amorphous Zn0.72Hf0.28O1.28 / r²SCAN+rVV10 (remark: a learned potential made the glass) / density: 6.999 g/cc / Young's modulus of elasticity: 107 GPa / cation coordination number (mean): 4.82 / mean bond distance: 2.034 angstrom / formation energy: -2.32 eV/atom
amorphous Si0.52B0.37Mg0.11O1.705 / r2SCAN meta-GGA (remark: a learned potential made the glass) / total dielectric constant (electronic + ionic): 4.08
amorphous H16N20O7Si57 (density 2.303 g/cm³) / r²SCAN with HSE06's shift (remark: a learned potential made the glass; this method failed a lab check: refractive index) / RI at 633 nm: 3.016
amorphous Sn0.67In0.33O1.835 / r2SCAN meta-GGA (remark: a learned potential made the glass) / total dielectric constant (electronic + ionic): 15.5
amorphous Ti0.78Nb0.13Ta0.09O2.11 / r²SCAN with HSE06's shift (remark: a learned potential made the glass) / calculated Tauc-plot optical bandgap: 4.06 eV / RI at 633 nm: 2.391
amorphous Si0.47H0.34C0.19 (density 2.219 g/cm³) / r²SCAN with HSE06's shift (remark: a learned potential made the glass; this method failed a lab check: refractive index) / RI at 633 nm: 3.039
amorphous Ge18Se82 / HSE06 hybrid DFT (remark: a learned potential made the glass) / calculated band gap excluding tail states: 2.35 eV
amorphous Zn0.35Si0.29Sn0.22In0.14O1.58 / r²SCAN+rVV10 (remark: a learned potential made the glass) / density: 5.029 g/cc / Young's modulus of elasticity: 90.7 GPa / cation coordination number (mean): 4.75 / mean bond distance: 1.951 angstrom / formation energy: -2.10 eV/atom